1. amorphous ZnSnO3, reaction Zn-O + HF → Zn-F + H-O of one molecule with one Zn-O bond, at one 1.93 Å bond picked as typical, with the attacked Zn bonded to 4 O, and the leaving O to 3 Zn and 1 Sn at angles of 110°, 119° and 126° to the bond: PBE0-D3(BJ) on r2SCAN+rVV10 geometries (remark: a learned potential made the glass) calculated E<sub>g</sub> (Γ point, unreacted cell without the molecule) 3.16 eV
2. AlN glass, reaction Al-N + CH3OH → Al-OCH3 + H-N of one molecule with one Al-N bond, at one representative 1.89 Å Al–N bond, attacked Al coordinated by 4 N, leaving N by 4 Al at 100°, 121° and 122° to that bond: PBE0-D3(BJ) on r2SCAN+rVV10 geometries (remark: a learned potential made the glass) calculated E<sub>g</sub> (Γ point, unreacted cell without the molecule) 4.14 eV